Simulation summary

We ran r²SCAN on Sr$_{10}$Ce$_{2}$Cu$_{3}$O$_{6}$N$_{6}$ (space group Immm) (remark: the magnetic order is undecided) and found that its net magnetization is 0.0 μB/atom.